{"formula": "ZrCl4", "sg": "P2/c", "measured": "formation enthalpy = -982.6 kJ/mol (298 K)", "xc": "LDA", "remark": "doubtful: it includes the strain energy of another functional's geometry", "E_form [eV per atom]": -2.0}
{"formula": "SnMoNi6", "sg": "P21/m", "case": "2 + 2 superlattice", "xc": "GGA-PBEsol", "E_form [eV per atom]": -0.2}